compound  system  functional  remark  molecular adsorption energy (negative if bound) [eV]
α-cristobalite SiO2(101) with 4.9 single silanols per nm²  (dimethylamino)trimethylsilane adsorbed, 1.63 nm² cell  optB88-vdW//r2SCAN+rVV10  not checked against measurements  -1.18
amorphous Si3N4 with 4.3 NH2 and 4.3 NH per nm²  diethyl disulfide adsorbed, 1.16 nm² cell  ωB97M-V//r2SCAN+rVV10  not checked against measurements; one patch of a glass that a learned potential made; the slab has a lower form  -0.79
clean Ru(0001)  bis(ethylcyclopentadienyl)ruthenium adsorbed on a full inhibitor layer of acetylacetone (enol) (bound by Hacac → C5H7O2* + ½ H2; 2.5 per nm²), less one molecule per cell,, surface cell area 1.57 nm²  optB88-vdW//r2SCAN+rVV10  not checked against measurements  -1.21
amorphous Al2O3 with 7.2 OH per nm²  HfCl4 adsorbed on a full inhibitor layer of (dimethylamino)trimethylsilane (bound by SiMe3(NMe2) + H* → SiC3H9* + C2H7N; 2.7 per nm²), less one molecule per cell,, 1.11 nm² cell  rev-vdW-DF2//r2SCAN+rVV10  not checked against measurements; one patch of a glass that a learned potential made; the slab has a lower form  -1.58
clean W(110)  MoCl5 adsorbed on a full inhibitor layer of tris(dimethylamino)(methyl)silane (bound by SiMe(NMe2)3 → SiC5H15N2* + C2H6N*; 1.3 per nm²), surface cell area 1.48 nm²  optB88-vdW//r2SCAN+rVV10  not checked against measurements; the inhibitors move aside, over an unknown barrier  -2.80
clean Cu(111)  RuO4 adsorbed on a full inhibitor layer of butanoic acid (bound by nPrCOOH → C4H7O2* + ½ H2; 6.1 per nm²), surface cell area 1.48 nm²  optB88-vdW//r2SCAN+rVV10  not checked against measurements; it binds more strongly between the inhibitors; the adsorbed precursor is ionized, so this holds only at about one per cell  -0.71